Computed values

We ran DFT-r2SCAN on a free-standing 0.46 nm diameter [0001] nanowire of Re (P63/mmc) (5 atoms per repeat) (remark: the relaxation wasn't fully converged; magnetic here, unlike the bulk, perhaps spuriously) and found that its average bond length change upon relaxation from the ideal cut is -8.0 % and its maximum wire width measured from nucleus to nucleus is 2.7 Å.